| crystal | space group | theory | remark | result |
|---|---|---|---|---|
| Pd4 Si3 Sr2 | #64 | r²SCAN | - | atomic volume 18.3 Å³/atom |
| C$_{38}$H$_{34}$N$_6$ | #2 | r²SCAN | - | r2SCAN gap without SOC 1.46 eV |
| Au1 C2 Nb4 S1 | #187 | r²SCAN | - | stiffness matrix element C$_{11}$ 329 GPa; stiffness matrix element C$_{12}$ 98.0 GPa; stiffness matrix element C$_{13}$ 166 GPa; stiffness matrix element C$_{33}$ 320 GPa; stiffness matrix element C$_{44}$ 99.6 GPa |
| Br1 Cl2 Tl3 | #71 | r2SCAN+rVV10 | - | b-axis hole effective mass 0.39 m_e; hole effective mass along the a axis 0.49 m_e; hole effective mass along the c axis 0.51 m_e |
| Ni8FeS8 | Fm-3m | r²SCAN | - | d$_{NN}$(Ni–S) 2.14 Å; d$_{NN}$(Fe–S) 2.42 Å |
| In3 P1 | #166 | r2SCAN+rVV10 | metallic, and in good metals electrons carry most of the heat | B/G ratio 1.82; longitudinal speed of sound 3.75 km/s; transverse sound velocity 2.11 km/s; average elastic wave velocity v$_m$ 2.35 km/s; Debye temperature 242 K; κ$_{min}$ 0.53 W/m-K |
| Br1 Fe1 O2 Sr1 | #12 | r2SCAN+U | - | d$_{NN}$(Fe–O) 1.90 Å; d$_{NN}$(Sr–O) 2.41 Å; d$_{NN}$(Sr–Br) 3.07 Å |
| Ga1 Ru4 Ti3 | #166 | r²SCAN | - | unscreened Drude ħω_p 3.75 eV; lowest of the three principal unscreened plasma energies 3.70 eV; ħω of the lowest plasmon 14.30 eV; solar absorptance of an opaque sample 45 %; fraction of daylight transmitted by a 10-nm-thick film 10 %; width of the hyperbolic region 0.00 eV |
| Au5 Cu4 Pd1 | #123 | r²SCAN | - | shear modulus G 30.1 GPa; Young's modulus 84.9 GPa; transverse contraction ratio 0.41; volumetric mass density 15 g/cc; bulk modulus B 160 GPa; A^U 8.3 |
| Cl8 Cu2 Na1 Np1 | #2 | r2SCAN+rVV10 | - | E$_{form}$ -1.56 eV/atom |
| Cr1 Ru4 V3 | #47 | r²SCAN | - | total magnetic moment per atom 0.55 μB per atom |
| Ag5 Bi1 Mg4 | #123 | r²SCAN | - | atomic volume 19.3 Å³/atom |